DFT results

amorphous InGaZnO_x (In/Ga/Zn molar ratio 3/2/1), O vacancy holding two H (charge +1; as H2; the missing O was bonded to 2 In, 1 Ga and 1 Zn; nearest metals Ga at 2.0 Å, Zn at 2.6 Å, In at 2.8 Å, In at 3.1 Å and In at 3.6 Å) by LAK on r2SCAN geometries (remark: not checked against measurements; a learned potential made the glass; it may ionize in a larger cell; this form is never the stable one in HSE06) -> rms width of the whole ESR spectrum from In, Ga and H hyperfine coupling 120.5 mT, overall ESR hyperfine broadening from In, Ga and H nuclei (standard deviation σ, single dominant nucleus excluded) 44.1 mT, spin delocalization (participation ratio, fraction of the ~170-atom cell) 0.025
ZrO2 with the monoclinic P21/c structure, Gd acceptors on 6.25% of the cation sublattice, O-site vacancies (1.56%) providing charge compensation, clamped to the polar phase's (001) plane at +1% biaxial strain, in its own lowest orientation, one quasi-random Zr30Gd2O63 cell by HSE06 on r2SCAN+rVV10 geometries (remark: not checked against measurements; 4f levels left out) -> top of the occupied states relative to that of the polar orthorhombic Pca2_1 film, anion-aligned -0.06 eV, conduction band edge relative to that of the polar Pca21 film, with levels aligned at the anions 0.16 eV
a-HfO2 with an OH site density of 6.7 sites/nm², reaction Ru(tmm)(CO)3 → Ru(tmm)(CO)2* + CO (Ru(tmm)(CO)3 = tricarbonyl(trimethylenemethane)ruthenium) at a full inhibitor layer of aniline (bound by aniline + OH* → C6H6N* + H2O; 4.2 per nm²), less one molecule per cell,, 1.19 nm² cell, gas at 10 Pa by transition-state theory on optB88-vdW//r2SCAN+rVV10 (remark: not checked against measurements; from a constrained structure, not a true saddle; one patch of a glass that a learned potential made; with estimated vibrations) -> Arrhenius activation energy for reaction from the adsorbed state (250 °C) 2.36 eV, log10 k_fwd (k_fwd in s⁻¹, adsorbed reactant) at 250 °C -9.5, log10 of the fraction of impinging molecules that react at 250 °C -21.4
3-atom Ru cluster on the bare RuO2(110) surface, lowest form found, unreacted with the surface by RPBE (remark: the same calculation in r2SCAN+rVV10 missed its lab check; rests on an intact structure that is metastable against reacting with the surface; the slab's magnetism may be an artefact) -> per-atom dissociation energy of the supported cluster into isolated adatoms 0.99 eV, binding energy of one atom to the rest of the adsorbed cluster, relative to an isolated adatom (positive if bound) 1.67 eV, per-atom energy with the bulk metal as zero 1.96 eV, cluster binding energy per atom with respect to atoms in vacuum (> 0 if bound) 4.01 eV
gaseous HfCl3(OPh), name: trichloro(phenoxo)hafnium by binary-encounter-Bethe (BEB) theory on Hartree-Fock orbitals with an ωB97M-V threshold (remark: not checked against measurements; Hartree-Fock's electronic state may differ from DFT's) -> total electron ionization cross section at 70 eV 25.1 Å², total electron ionization cross section at 100 eV 24.6 Å², total electron ionization cross section at 200 eV 19.6 Å², total electron ionization cross section at 500 eV 11.6 Å², total electron ionization cross section at 1000 eV 7.01 Å²
the reaction CH3CH* → CH3C* + H* on Si-terminated ZrSi2(021) (axes c < a < b) by r2SCAN+rVV10//rev-vdW-DF2 (remark: not checked against measurements) -> surface reaction energy ΔE, each adsorbate in its own cell -0.33 eV
bare CoSi2(111), ending in a Si-Co-Si trilayer, surface Co atom (bonded to H and 7 Si, and to C of the adsorbate; 0.4 Å below the adsorbate-free surface's top heavy atom) beside intact adsorbed MgCp2, coverage 0.91 per nm² by r2SCAN+rVV10 (remark: partly dissociated, with a bond stretched by over 18%) -> Co–H bond length 1.72 Å, smallest bonded Co–Si distance 2.26 Å, maximum Co–Si bond length 2.47 Å, Co–C(ads) bond length 2.20 Å
α-cristobalite SiO2(101) with 4.9 single silanols per nm², C atom (bonded to 3 H and C; one of 2 alike) of intact adsorbed AlMe2(OiPr), coverage 0.61 per nm² by HSE06 ΔSCF on r2SCAN+rVV10 geometries (remark: its lab check passed, but had no case like this) -> C 1s core-electron binding energy (CEBE) from the adsorbate-free substrate's vacuum level on a scale anchored to one measured line 290.06 eV
Si (space group Fd-3m, no. 227), ordered substitutional alloy with C occupying 1/16 of the Si sites, neutral Si15C cell of symmetry F-43m, in tension along [111], other stresses relaxed by r²SCAN -> bond distance r_Si–C (bond with the largest elongation, ε_tensile = 10%) 2.595 Å
Ti (space group P63/mmc, no. 194), randomly distributed substitutional Al on Ti sites, 6.2 per 100 lattice sites, atoms at rest, averaged over directions by LDA + Kubo-Greenwood on PBEsol geometries (remark: not checked against measurements) -> ρ0 92.8 uOhm cm, residual resistivity per unit defect concentration 15 μΩ cm per % of sites
gas-phase dissociative electron attachment e⁻ + SMe → CH3⁻ + S, parent molecule: methanethiyl radical by ωB97M-V//ωB97X-D3(BJ) (remark: not checked against measurements) -> 0 K thermochemical limit for the reaction 3.13 eV
process SeS(g) + e⁻ → Se⁺(g) + S(g) + 2e⁻ by ωB97M-V//ωB97X-D3(BJ) (remark: not checked against measurements) -> 0 K thermochemical limit for the reaction 13.47 eV